Simulation summary

zinc-blende SiGe, Ge self-interstitial (Geᵢ), alloy with ordered site occupancy, spin-only moment 0 μ_B at charge state +2, 1 μ_B at charge state +1 | r²SCAN (remark: one charge is never the lowest (negative U); such energies were too low in their lab check) | vertical emission energy for radiative electron capture at charge state +2 0.20 eV | Franck-Condon photoionization energy for electron release from charge +1 0.30 eV | classical (Franck-Condon) emission energy for radiative hole capture at charge +1 0.47 eV | vertical absorption energy for exciting a valence band electron to the defect at charge +2 0.57 eV
gas-phase reaction MoOCl4 + C6H5OH → MoO(OC6H5)Cl3 + HCl, second reactant: a molecular model of a phenolic hydroxyl; surface modeled: an oxidised carbon mask, or a resist | ωB97M-V//ωB97X-D3(BJ) (remark: not checked against measurements) | ΔH_rxn at 298 K -34.9 kJ/mol | ΔG_rxn (100 °C, 1 bar) -22.8 kJ/mol | ΔG_rxn (200 °C, 1 bar) -18.7 kJ/mol | ΔG_rxn (300 °C, 1 bar) -14.5 kJ/mol | ΔG_rxn (400 °C, 1 bar) -10.3 kJ/mol
amorphous Si₃N₄ film surface with NH₂ and NH site densities of 4.3 and 4.3 nm⁻², respectively, tricarbonyl(2,3-dimethylbutadiene)ruthenium adsorbed on a full inhibitor layer of acetic acid (bound by AcOH + NH2* → C2H3O2* + NH3; 4.3 per nm²), less one molecule per cell,, surface cell area 1.16 nm² | transition-state theory on rev-vdW-DF2//r2SCAN+rVV10 (remark: not checked against measurements; one patch of a glass that a learned potential made; the slab has a lower form; with estimated vibrations) | activation energy for molecular desorption from the Arrhenius equation at 250 °C 0.57 eV | log10 of the rate constant for non-dissociative desorption in s⁻¹ at 150 °C 11.6 | log10 of the rate constant for non-dissociative desorption in s⁻¹ at 250 °C 13.0
gaseous Si(CF3), name: (trifluoromethyl)silicon | CCSD(T)//ωB97X-D3(BJ) (remark: not checked against measurements) | IE_v 8.48 eV | adiabatic ionization potential with rearrangement of the cation 6.58 eV | vertical EA 1.72 eV | vertical photodetachment energy of the anion 1.99 eV
V_O near the a-HfO₂/a-InGaZn₄O₇ interface, a-InGaZn₄O₇ side, 4.0 Å from interface 2, local coordination 1 Ga + 2 Zn, Fermi level at the valence band maximum of a-InGaZn₄O₇, O₂ molecule reference | r²SCAN (remark: one site in one model; not checked against measurements) | defect formation energy in charge state +1 2.15 eV | defect formation energy in charge state 0 3.50 eV
gas-phase reaction [LaPh3]2 → 2 LaPh3 | a collision-limit estimate on ωB97M(2)//PBE0-D3(BJ) (remark: not checked against measurements) | log10 of the upper limit to the high-pressure-limit rate constant (s⁻¹) at 200 °C -10.4 | log10 of the upper limit to the high-pressure-limit rate constant (s⁻¹) at 300 °C -4.6 | log10 of the upper limit to the high-pressure-limit rate constant (s⁻¹) at 400 °C -0.6
reaction Ti(CH3NCH2)(N(CH3)2)Cl2* → Ti(N(CH3)2)Cl2* + CH3NCH2* on Al-terminated Al3Ti(110) | RPBE//rev-vdW-DF2 | E_a from the adsorbed reactant 0.29 eV
freestanding (-111)-oriented monoclinic HfO₂ (P21/c) thin film with a thickness of 5 cation layers, 6 H₂O(ads) per side per cell, cell area 44 Å² | one-shot HSE06 on r2SCAN+rVV10 orbitals and geometries (remark: the same calculation in r2SCAN+rVV10 missed its lab check) | surface energy (mean of both faces, relative to the crystal and free H2O at 0 K) -0.69 J/m^2 | total-energy change on adsorption per H₂O added to the pristine slab (negative if stabilizing) -0.824 eV
reaction PhEt* + O* → cyclo[C(CHCH3)CHCHCHCHCH]* + OH* on Mo(321), PhEt: ethylbenzene | r2SCAN+rVV10//rev-vdW-DF2 (remark: not checked against measurements) | reaction energy relative to isolated adsorbed species, without coadsorbate interactions -0.22 eV
amorphous In-Ga-Zn oxide (In:Ga:Zn = 5:1:3), Zn atom (bonded to 4 O; 2.77 Å from the defect) at interstitial H (charge -1; as H on metal; nearest metals In at 2.0 Å, In at 2.1 Å, In at 2.3 Å, Zn at 2.8 Å and Ga at 3.4 Å) | LAK on r2SCAN geometries (remark: such values missed their lab check; a learned potential made the glass; usually not the lowest form at this charge) | C_Q (e²qQ/h) of ⁶⁷Zn 22.4 MHz
gas-phase reaction Mo(OiPr)6 + NH3 → Mo(NH2)(OiPr)5 + iPrOH | transition-state theory on PBE0-D3(BJ) (remark: not checked against measurements; the barrier from the reactants' complex may be much higher) | log10(k_obs/s⁻¹) under pseudo-first-order conditions, 100 Pa co-reactant, 200 °C -9.9 | log10(k_obs/s⁻¹) under pseudo-first-order conditions, 100 Pa co-reactant, 300 °C -8.0 | log10(k_obs/s⁻¹) under pseudo-first-order conditions, 100 Pa co-reactant, 400 °C -6.6
a-In–Ga–Zn–O with cation ratio In:Ga:Zn = 3:1:2, In atom (bonded to 5 O; 2.83 Å from the defect) at interstitial H (charge -1; as H on metal; nearest metals Zn at 1.8 Å, In at 1.9 Å, In at 2.8 Å, Zn at 3.1 Å and Ga at 3.3 Å) | r²SCAN (remark: not checked against measurements; a learned potential made the glass; usually not the lowest form at this charge; without the cell's charged background, about 0.2 eV higher per unit of positive charge; with the core hole its sign may differ) | In 1s BE shift (initial state only) vs. mean In BE of the defect-free film -0.09 eV | initial-state contribution to the In 1s binding energy shift, referenced to the same atom with no defect present -0.09 eV
N on O's site in amorphous InGaZnO4 (cooled at 3 K/ps), at an O site originally bonded to Ga at 1.84 Å, In at 2.06 Å, In at 2.12 Å, Fermi level at the conduction band minimum, against ½N2 and ½O2 | DD-PBE0 (remark: a learned potential made the glass; not checked against measurements, and a related check on crystals missed; a single hole may be bound too weakly; one site in one model) | formation energy in charge state 0 4.57 eV
AlPd in P2₁3, (201) face, outer planes as cut: Al/Al/Al/Al at depths of 0.0/0.3/0.7/1.0 Å | rev-vdW-DF2 (remark: not checked against measurements) | surface energy (at mid-range chemical potentials) 1.86 J/m^2 | surface energy (Al-poor limit) 2.13 J/m^2 | surface energy (Al-rich limit) 1.59 J/m^2
gas-phase EI fragmentation pathway BOCl + e⁻ → BCl + O⁺ + 2e⁻ | CCSD(T)//ωB97X-D3(BJ) (remark: not checked against measurements) | thermochemical onset at 0 K 21.57 eV
non-crystalline Ga-Zn oxide of metal composition Ga:Zn = 1:1, Zn atom (bonded to 4 O; 3.79 Å from the defect) at an O vacancy (charge +2; the missing O was bonded to 2 Ga and 2 Zn; nearest metals Ga at 1.8 Å, Ga at 2.4 Å, Zn at 2.5 Å, Zn at 2.8 Å and Zn at 2.8 Å) | r²SCAN (remark: not checked against measurements; a learned potential made the glass; includes a lasting rearrangement of the glass; without the cell's charged background, about 0.2 eV higher per unit of positive charge; with the core hole its sign may differ) | Zn 1s BE shift (initial state only) vs. mean Zn BE of the defect-free film 0.18 eV | initial-state contribution to the Zn 1s binding energy shift, referenced to the same atom with no defect present 0.13 eV
Ta in Im-3m, P interstitial defect (Pᵢ) | GGA-PBEsol (remark: not checked against measurements) | formation energy relative to the most stable P site 0.88 eV
amorphous In-Ga-Zn oxide (In:Ga:Zn = 1:4:1), O atom (bonded to 1 In, 1 Ga and 1 Zn; 2.48 Å from the defect) at an O vacancy holding one H (charge -1; as H on metal; the missing O was bonded to 3 Ga; nearest metals Ga at 1.5 Å, Ga at 1.6 Å, Ga at 2.1 Å, Ga at 2.7 Å and Ga at 3.4 Å) | HSE06 on r2SCAN geometries (remark: such values missed their lab check; a learned potential made the glass; metals trap two of the electrons, and in HSE06 such forms are almost never as stable as charge +1) | ¹⁷O quadrupole coupling constant (C_Q) 5.08 MHz
AlRh in Pm-3m, H interstitial defect (Hᵢ), at 1 bar H₂, assuming no compound formation | r²SCAN (remark: not checked against measurements) | log₁₀ solubility of H (H/host atomic ratio) at 100 °C -22.0 | log₁₀ solubility of H (H/host atomic ratio) at 400 °C -13.4 | log₁₀ solubility of H (H/host atomic ratio) at 800 °C -9.4
Ca-doped BaTiO₃ perovskite (3 Ca replacing Ba per 8 f.u.), orthorhombic Pmm2, single special quasirandom structure, stress-free, pseudocubic axes a ≤ b ≤ c | LDA (remark: the same calculation in r2SCAN+rVV10 missed its lab check; the perovskite cell's tilts and polarity may come from its cation order; the cell is polar, so this may be a frozen ferroelectric's response) | frequency of the a-polarised soft phonon 100 cm⁻¹ | frequency of the b-polarised soft phonon 86 cm⁻¹ | c-axis soft-mode frequency 174 cm⁻¹ | fractional soft-mode contribution to ε_ion along a 0.19 | soft-mode fraction of the ionic dielectric constant along b 0.38 | relative contribution of the soft mode to the lattice dielectric constant along c 0.35
InAs in F-43m, Ga_In at the ISF on the (111) plane, 0 charge state, referenced to the corresponding site in the bulk | r2SCAN (VASP) (remark: not checked against measurements) | E_seg (hexagonal stacking, 0.4 Å from the fault midplane toward the cation face) 0.020 eV | site energy at 3.1 Å from the fault center toward the anion face (hexagonal stacking) 0.019 eV | E_site at d = 4.0 Å from the fault center (cation-face side, cubic layer) 0.002 eV | E_site at d = 11.1 Å from the fault center (cation-face side, cubic layer) 0.000 eV
the reaction CH3CNCH3* → CH3NCCH2* + H* on Ru/Si-terminated CsCl-type RuSi(110) | r2SCAN+rVV10//rev-vdW-DF2 (remark: not checked against measurements) | reaction energy relative to isolated adsorbed species, without coadsorbate interactions 0.36 eV
amorphous Zn₂SiO₄ network, reaction Zn-O + H2O → Zn-OH + H-O of one molecule with one Zn-O bond, lowest among the bonds of this kind examined | r2SCAN+rVV10 (remark: this method missed its lab check on reaction energies; a learned potential made the glass; the search is unsure in glasses with a metal; includes a settling of the glass itself) | E(product) − E(empty glass) − E(free molecule) -1.61 eV
gaseous MnBr(CO)3, name: bromotricarbonylmanganese | binary-encounter-Bethe (BEB) theory on Hartree-Fock orbitals with an ωB97M-V threshold (remark: not checked against measurements; its ionization threshold is unsure; Hartree-Fock's electronic state may differ from DFT's) | total electron-impact ionization cross section at 10 eV 0.0866 Å² | total electron-impact ionization cross section at 12 eV 0.621 Å² | total electron-impact ionization cross section at 15 eV 1.82 Å² | total electron-impact ionization cross section at 20 eV 3.90 Å² | total electron-impact ionization cross section at 30 eV 8.09 Å² | total electron-impact ionization cross section at 50 eV 12.2 Å²
CNH on Al/Sc-terminated Al₃Sc(111) | rev-vdW-DF2 | net adsorbate charge (Bader partitioning of the electron density) -2.73 e | adsorption-induced work function change at a coverage of one adsorbate per 1.16 nm² -0.35 eV | harmonic ν_max of the adsorbate 3269 cm⁻¹
the gas-phase reaction Al(EtCp)(CH3)2 → Al(CH3)2 + EtCp | r2SCAN-D4//PBE0-D3(BJ) (remark: not checked against measurements) | enthalpy of reaction at 298 K 308.3 kJ/mol
gaseous CoBr3, name: cobalt tribromide | binary-encounter-Bethe (BEB) theory on Hartree-Fock orbitals with an ωB97M-V threshold (remark: not checked against measurements; Hartree-Fock's electronic state may differ from DFT's) | electron-impact ionization rate constant (Maxwellian EEDF, T_e = 2 eV) 2.9e-16 m³/s | electron-impact ionization rate constant (Maxwellian EEDF, T_e = 3 eV) 2.8e-15 m³/s | electron-impact ionization rate constant (Maxwellian EEDF, T_e = 5 eV) 2e-14 m³/s | electron-impact ionization rate constant (Maxwellian EEDF, T_e = 10 eV) 1e-13 m³/s
W(NtBu)2(NMe2)2 adsorbed on α-quartz SiO2(0001) with 9.7 geminal silanols per nm², associative (non-dissociative) adsorption at 0.70 nm⁻² | r2SCAN+rVV10 (remark: at best metastable, as a reacted form is lower in r2SCAN+rVV10) | Bader net charge on the adsorbed molecule or its fragments 0.09 e | E_vac(after adsorption) − E_vac(before adsorption) -0.59 eV
clean (110)-oriented RuAl surface, C atom (in C8H24N4Ta; bonded to 3 H and N; one of 8 alike) of reacted Ta(NMe2)5 (split into C8H24N4Ta (on Al and Ru), C2H5N (on Al and Ru) and H (on Ru)), adsorbed at a surface density of 1.00 × 10¹⁴ per cm² | PBEsol ΔSCF on r2SCAN+rVV10 geometries (remark: not checked against measurements; other products may be lower) | C 1s binding energy shift relative to C bonded to 3 H and N in gas-phase Ta(NMe2)5, with the work function of the adsorbate-free surface added -0.40 eV
amorphous In-Ga-Zn oxide (In:Ga:Zn = 1:3:6), Zn atom (neighbours O at 1.94, 2.00, 2.11, 2.28 and 2.41 Å; nearest metal Ga at 2.93 Å; 4.37 Å from the defect) at an O vacancy (charge +1; the missing O was bonded to 2 Ga and 1 Zn; nearest metals Ga at 1.8 Å, Zn at 2.2 Å, Ga at 2.3 Å, Zn at 3.1 Å and Ga at 3.1 Å) | r²SCAN (remark: not checked against measurements; a learned potential made the glass; it may ionize in a larger cell; the isotropic part lacks core polarization; this form is never the stable one in HSE06) | zinc-67 isotropic hyperfine constant 18.3 MHz | ⁶⁷Zn hyperfine tensor eigenvalue closest to zero 18.0 MHz | principal ⁶⁷Zn HFCC (middle in magnitude) 18.3 MHz | ⁶⁷Zn hyperfine principal value (largest in magnitude) 18.5 MHz
clean (111) surface of copper, surface Cu atom (bonded to 9 Cu, and to W of the adsorbate; level with the adsorbate-free surface's top heavy atom) beside reacted W(CO)6 (split into C5O5W (on Cu) and CO (on Cu)), adsorbed at a surface density of 1.14 × 10¹⁴ per cm² | PBEsol ΔSCF on r2SCAN+rVV10 geometries (remark: its lab check passed, but had no case like this; other products may be lower) | Cu 2p3/2 binding energy (referenced to the Fermi level, calibrated to one measured line) 932.67 eV | Cu 2p3/2 core-level shift with respect to the substrate line -0.14 eV
a-HfO₂/a-InGaZnO₄ stack, O atom (bonded to 2 Ga at 1.86 to 1.89 Å, 1 Hf at 2.26 Å and 1 In at 2.34 Å; 3.3 Å from the defect's centre; 2.0 Å into the amorphous InGaZnO4 from the interface) at interstitial H (charge +1; 0.4 Å into the amorphous HfO2 from the interface) in a stack | PBEsol ΔSCF on HSE06 geometries (remark: atoms' shifts narrowly missed their lab check; one small model of the interface; includes a wider rearrangement of the stack) | change in the same atom's O 1s binding energy on introducing the defect 0.59 eV | initial-state contribution to the O 1s core-level shift relative to the same atom without the defect 0.58 eV | O 1s chemical shift due to final-state effects, relative to the same atom in the defect-free system 0.01 eV